Simulation summary

We ran DFT (r2SCAN) on the (010) surface of PbTi2O6 [C2/m] (ending in PbTi2O6 over PbTi2O6, from the bulk band edges) and found that its ionisation energy is 7.28 eV.
We ran DFT (r2SCAN) on the (100) surface of Ag3SbO4 [P4122] (ending in Ag over Ag and Sb, from the bulk band edges) and found that its ionisation energy is 5.72 eV.
We ran hybrid DFT (HSE06) on the (1 0 0) face of Ba$_4$HfAs$_4$ [P4$_2$/nmc] (top layer Ba (out of BaAs), then As (out of BaAs) and Ba$_2$HfAs$_2$, from the bulk band edges) and found that its ionisation energy is 3.12 eV.
When the (2 0 $\bar{1}$) face of Cu$_2$Ga$_2$SeS$_3$ [C2] (top layer S, then Ga, from the bulk band edges) is calculated with DFT (r2SCAN), the ionisation energy is 5.35 eV.
When the (100) surface of NaMg(SO4)F [C2/c] (ending in O over O and NaMgSF, from the bulk band edges) is calculated with hybrid DFT (HSE06), the ionisation energy is 8.66 eV.
We ran hybrid DFT (HSE06) on the (121) surface of YScO3 [Pnma] (ending in O over 2 O, O and O, from the bulk band edges) and found that its ionisation energy is 7.42 eV.
When the (10-2) surface of Ca4Ta2O9 [P21/c] (ending in 2 O over O, from the bulk band edges) is calculated with hybrid DFT (HSE06), the ionisation energy is 7.35 eV.
When the (02-21) surface of Cu3VTe3S [R3m] (ending in Cu over 2 Cu, from the bulk band edges) is calculated with DFT (r2SCAN), the ionisation energy is 5.39 eV.
We ran r²SCAN+U on the (001) surface of KNaFeSi4O10 [P-1] (ending in O over O and NaFe, from the bulk band edges) and found that its ionisation energy is 5.15 eV.
When the (10$\bar{1}$1) face of 9R-BaMnO$_3$ (top layer a half-occupied layer of BaO, then Ba, from the bulk band edges) is calculated with hybrid DFT (HSE06), the ionisation energy is 5.19 eV.
We ran hybrid DFT (HSE06) on the (001) surface of Zn3Ta2O8 [C2/c] (ending in half a plane of Zn over O, O, Ta, 2 O, Zn, 2 O, Ta, O, O, 2 Zn and O, from the bulk band edges) and found that its ionisation energy is 8.58 eV.
When the (1 0 0) face of gamma-Si$_3$N$_4$ [Fd$\bar{3}$m] (top layer a half-occupied layer of Si, then Si$_2$N$_4$, from the bulk band edges) is calculated with DFT (r2SCAN), the ionisation energy is 7.09 eV.